Simulation summary

| Compound | Space group | Method | Result |
|---|---|---|---|
| (NH4)2VOF4 | Pna21 | r2SCAN+U+rVV10 | VB1–VB2 splitting in the spin channel of the VBM 0.00 eV; absolute VBM↑–VBM↓ separation 2.47 eV |
| RbAg2MnCl8 | P-1 | r2SCAN+U+rVV10 | VB1–VB2 splitting in the spin channel of the VBM 0.06 eV |
| CsRu(SO4)2 | R-3 | DFT (r2SCAN) | VB1–VB2 splitting in the spin channel of the VBM 0.01 eV |
| GdBiCu2O2S2 | P4mm | DFT (r2SCAN) | VB1–VB2 splitting in the spin channel of the VBM 0.00 eV |
| LiGdRhSb | F-43m | DFT (r2SCAN) | VB1–VB2 splitting in the spin channel of the VBM 0.00 eV |
| Ag2Cr2TiS6 | P-31m | DFT (r2SCAN) | VB1–VB2 splitting in the spin channel of the VBM 0.00 eV |
| Sr3FeO4F | I4/mcm | r2SCAN+U | VB1–VB2 splitting in the spin channel of the VBM 0.00 eV |
| NiAu2AlO6 | C2/c | r2SCAN+U | VB1–VB2 splitting in the spin channel of the VBM 0.00 eV |
| K2CdNpS4 | P2/m | r2SCAN+rVV10 | VB1–VB2 splitting in the spin channel of the VBM 0.18 eV |
| BiMnAlO5 | Pbam | r2SCAN+U | VB1–VB2 splitting in the spin channel of the VBM 0.21 eV |
| Ba3CeCrS6 | R-3c | r2SCAN+rVV10 | VB1–VB2 splitting in the spin channel of the VBM 0.04 eV; absolute VBM↑–VBM↓ separation 1.82 eV |
| MnSn2Cl6 | P42/mnm | r2SCAN+U+rVV10 | VB1–VB2 splitting in the spin channel of the VBM 0.06 eV |
| LiAg4F7 | P1 | DFT (r2SCAN) | VB1–VB2 splitting in the spin channel of the VBM 0.02 eV |
| TlPb2CeBr8 | P2/m | r2SCAN+U | VB1–VB2 splitting in the spin channel of the VBM 0.40 eV; absolute VBM↑–VBM↓ separation 0.41 eV |
| KNi(SO4)F | Pna2_1 | r2SCAN+U | VB1–VB2 splitting in the spin channel of the VBM 0.00 eV |
| Rb3Li2HgF9 | P-3m1 | DFT (r2SCAN) | VB1–VB2 splitting in the spin channel of the VBM 0.00 eV |
| C9H3FMn2O6 | C2/c | r2SCAN+rVV10 | VB1–VB2 splitting in the spin channel of the VBM 0.08 eV |
| Rb4Mg3VF12 | Im-3m | r2SCAN+U | VB1–VB2 splitting in the spin channel of the VBM 0.00 eV |
| La2FeGeO6 | P-1 | r2SCAN+U | VB1–VB2 splitting in the spin channel of the VBM 1.09 eV |
| K2BaPu2O7 | I4/mmm | DFT (r2SCAN) | VB1–VB2 splitting in the spin channel of the VBM 0.28 eV |
| MnAlF5 | Cmcm | r2SCAN+U | VB1–VB2 splitting in the spin channel of the VBM 0.00 eV |
| Ba3Nb2VO9 | P-3m1 | r2SCAN+U | VB1–VB2 splitting in the spin channel of the VBM 0.09 eV |
| ScIn2CrO6 | R3 | r2SCAN+U | VB1–VB2 splitting in the spin channel of the VBM 0.10 eV |
| RbFeS2 | Immm | r2SCAN+rVV10 | VB1–VB2 splitting in the spin channel of the VBM 0.20 eV |